Simulation summary

EuSrSeTe (R3m), uniaxial [0001] strain of -4.5% | DFT (PBE) | magnetic moment 1.7 μB/atom
Mn₃Ga (Pm3̄m) | AM05 | magnetic moment 1.1 μB/atom [measured: Mn3Ga (D022, I4/mmm): saturation moment per atom 0.26 μB]
Li₄MoFe₃P₄ (Amm2), -2% (100) biaxial strain | DFT-LDA | magnetic moment 0.2 μB/atom
Bi2RuFeO6 (R3) | DFT (PBE) | magnetic moment 0.4 μB/atom
BaMnPb₂ (I4/mmm) | DFT (PBE) | magnetic moment 0.0 μB/atom
Bi₂FeAlO₆ (R3), uniaxial [0001] strain of +1.5% | DFT (PBEsol) (remark: not the ground state) | magnetic moment 0.5 μB/atom
Hf4Fe5Ni3 (P63/mmc) | DFT (PBE) | magnetic moment 0.6 μB/atom
Fe₃CoB₄ (Pm), uniaxial [001] strain of -2% | DFT (PBE) | magnetic moment 0.4 μB/atom
CoNi4Cu5 (P-6m2), +3% biaxial strain in the (0001) plane, other dimensions held | AM05 | magnetic moment 0.2 μB/atom
ZrNiSi₂ (P4/mmm), using the TiNiSi₂ cell parameters | revPBE | magnetic moment 0.0 μB/atom
Sr₂HfRuO₆ (I4/m) | optB88-vdW | magnetic moment 0.2 μB/atom
MnNiTe2 (R3m) | DFT-LDA | magnetic moment 0.8 μB/atom
MnIr6Zn5C3 (Pmma) | DFT (PBE) | magnetic moment 0.0 μB/atom
Ta₂Cr₃NbC₆ (Pmmm) | DFT (PBEsol) | magnetic moment 0.5 μB/atom
InScMn₂O₆ (P3̄m1), -3.6% biaxial (0001) strain at constant perpendicular cell length | DFT (PBEsol) | magnetic moment 0.7 μB/atom
VC (P-6m2), -1% biaxial strain in the (0001) plane | DFT (PBEsol) | magnetic moment 0.2 μB/atom
CsFeS₂ (Immm) | B3LYP | magnetic moment 0.0 μB/atom
Eu₂Ni₁₂Ga₅ (R3̄m) | PBE+U | magnetic moment 0.7 μB/atom
CeIr₃B₂ (P6/mmm) | DFT (PBE) | magnetic moment 0.1 μB/atom
Sr₄LaMn₅O₁₅ (C2/m) | PBE+U | magnetic moment 0.6 μB/atom
VWSe₅ (Pmn2₁), at 2.5 GPa | DFT (PBE) | magnetic moment 0.1 μB/atom
RuCo (Pm3̄m) | PW91 | magnetic moment 0.8 μB/atom
Ni₂GeO₄ (Fd3̄m), +1.5% (001) biaxial strain | PBEsol0 | magnetic moment 0.6 μB/atom
CdMnSe2 (Cm), +2.25% uniaxial strain along [001] | DFT-LDA | magnetic moment 0.0 μB/atom